DFT results

With transition-state theory on rev-vdW-DF2//r2SCAN+rVV10, we obtain for the reaction Ru(tmm)(CO)3 → Ru(tmm)(CO)2* + CO* (Ru(tmm)(CO)3 = tricarbonyl(trimethylenemethane)ruthenium) at a full inhibitor layer of (dimethylamino)trimethylsilane (bound by SiMe3(NMe2) → SiC5H14N* + ½ H2; 2.0 per nm²) on clean (0001) surface of cobalt (1.47 nm² surface unit cell, gas-phase pressure of 10 Pa) (remark: not checked against measurements; from a constrained structure, not a true saddle; the inhibitors move aside, over an unknown barrier; the top may be a constrained point on the way into the layer; with estimated vibrations) a Arrhenius activation energy of the reaction from the adsorbed state (250 °C) of 0.37 eV, a log10 of the rate constant of the reaction from the adsorbed state in s⁻¹ (250 °C) of 8.2, a log10 of the reverse rate constant in s⁻¹ (250 °C) of -4.8 and a log10 of the reaction probability per collision (250 °C) of -5.0. Calculations on oxygen interstitial (O_i) in a-In-Ga-Zn-O with In:Ga:Zn = 2:3:1 (site that at defect charge 0 hosts a peroxo group, with two O–In bonds of 2.11 and 2.17 Å from one O and two of 2.12 and 2.12 Å from the other) with DD-PBE0 (remark: a learned potential made the glass; not checked against measurements, and a related check on crystals missed; one site in one model) yield a transition level below conduction band (0/-2) of 1.75 eV and a transition level above valence band (0/-2) of 1.77 eV. Calculations on the gas-phase reaction ZrCl3(OiPr) → ZrCl2(OiPr) + Cl with ωB97M(2)//PBE0-D3(BJ) (remark: not checked against measurements) yield a bond dissociation enthalpy at 298 K of 484.8 kJ/mol. With RPBE on r2SCAN geometries, we obtain for a substitutional Co atom (Co_Zr) in zirconium (P6₃/mmc) (remark: not checked against measurements) a solution energy (against bulk Co) of 0.83 eV. Calculations on gaseous AlMe3(SMe2) with PBE0-D3(BJ) yield a dipole moment of 4.25 D, a HOMO energy of -6.90 eV, a calculated HOMO-LUMO gap of 6.48 eV, a zero-point energy of 482.8 kJ/mol, a standard entropy at 298 K of 484 J/(mol K) and a harmonic wavenumber of the strongest infrared band of 733 cm-1. With r2SCAN + T-matrix and Boltzmann transport, we obtain for Sb on C's site in 4H-SiC (P63mc) (4H polytype, hexagonal (h) C site, neutral, 1 unpaired electron, 1e20 defects/cm³) (remark: this method missed its lab check; leaves out scattering by the defect's spin or reorientation) a lattice thermal conductivity at 300 K (perpendicular to c) of 151 W/(m K) and a lattice thermal conductivity at 300 K (along c) of 134 W/(m K). With ωB97X-D3(BJ), we obtain for the gas-phase protolysis Cu(Me-amd) + HCl → CuCl + HMe-amd (HMe-amd: N,N'-dimethylacetamidine, Me-amd: N,N'-dimethylacetamidinate) a Cu-Cl distance (new bond in the first product) of 2.08 Å, a Cu-Cl Mayer bond order (new bond in the first product) of 0.94, a Hirshfeld charge on the Cu in the first product of 0.42 e, a H-N distance (new bond in the second product) of 1.00 Å and a H-N Mayer bond order (new bond in the second product) of 0.97. Calculations on the vacancy–Li complex (V_Mg–Li_Mg) in rock-salt magnesium oxide (most stable geometry for each charge state) with r2SCAN (remark: the supercell may bias an open shell's anisotropy; not checked against measurements) yield a lowest principal value of the elastic dipole (positive if it expands the crystal) (charge -1, Fermi level at the valence band top) of 0.2 eV, a middle principal value of the elastic dipole (positive if it expands the crystal) (charge -1, Fermi level at the valence band top) of 1.2 eV and a highest principal value of the elastic dipole (positive if it expands the crystal) (charge -1, Fermi level at the valence band top) of 2.0 eV.